Simulation summary

GeScSn2 (space group Cmcm, no. 63); r²SCAN (remark: doubtful: the cell and its end members may not have kept one structure); ΔH_mix relative to ScGe3 (P63/mmc) and ScSn3 (P63/mmc): -52.98 meV atom⁻¹